With r2SCAN molecular dynamics, we obtain for the recoil ejection of Cl from the surface of hydroxylated monoclinic HfO2(001), with 7.6 bridging OH per nm², then modified (added HCl: 5.7 per nm²) (kick along the outward normal to the Cl atom, which has no covalent bonds to the surface and is outermost, 1.06 nm² cell at 0 K, one trajectory after a recoil of 5.597 eV) a force pulling the Cl atom back toward the surface at 10.3 fs of 1.41 eV/Å, a force pulling the Cl atom back toward the surface at 19.3 fs of 1.55 eV/Å, a force pulling the Cl atom back toward the surface at 29.8 fs of 1.32 eV/Å, a force pulling the Cl atom back toward the surface at 41.8 fs of 1.04 eV/Å and a force pulling the Cl atom back toward the surface at 55.3 fs of 0.70 eV/Å.

With r2SCAN molecular dynamics, we obtain for the recoil ejection of Cl from the surface of a-Al₂O₃ with OH (reconstructed) + 0.9 HCl nm⁻² (Cl atom 0.34 Å below the topmost atom, with 1 Cl-Al bond to the surface, 6.255 eV recoil along the outward surface normal, 1.11 nm² cell, 0 K, single trajectory) (remark: a learned potential made the glass) a force pulling the Cl atom back toward the surface at 8.8 fs of 2.20 eV/Å, a force pulling the Cl atom back toward the surface at 19.3 fs of 1.93 eV/Å, a force pulling the Cl atom back toward the surface at 29.8 fs of 1.41 eV/Å, a force pulling the Cl atom back toward the surface at 41.8 fs of 0.99 eV/Å and a force pulling the Cl atom back toward the surface at 55.3 fs of 0.65 eV/Å.

With r2SCAN molecular dynamics, we obtain for the recoil ejection of Cl from the surface of a-InGaZnO₄ with OH (reconstructed) + 1.7 HCl nm⁻² (outward normal impulse on an outermost chlorine atom bound to 1 surface gallium atom, recoil energy 5.369 eV, one trajectory in a 1.16 nm² simulation cell at 0 K) (remark: a learned potential made the glass) a force pulling the Cl atom back toward the surface at 10.3 fs of 2.26 eV/Å, a force pulling the Cl atom back toward the surface at 20.8 fs of 2.23 eV/Å, a force pulling the Cl atom back toward the surface at 32.8 fs of 1.81 eV/Å, a force pulling the Cl atom back toward the surface at 47.8 fs of 1.36 eV/Å, a force pulling the Cl atom back toward the surface at 65.8 fs of 0.73 eV/Å and a force pulling the Cl atom back toward the surface at 86.8 fs of 0.41 eV/Å.